grain-boundary diffusion of Al along the (20-21)[1-210] symmetric tilt boundary of hcp Ru was studied in r²SCAN (remark: this method missed its lab check), where its Arrhenius activation energy for diffusion along [1-210], including any point-defect formation term equals 3.03 eV, its Arrhenius activation energy for diffusion along [10-1-4], including any point-defect formation term equals 4.45 eV, its activation energy difference relative to bulk diffusion, along the easiest direction equals -1.73 eV and its minimum Q<sub>gb</sub> plus segregation energy, relative to lattice diffusion equals -2.33 eV.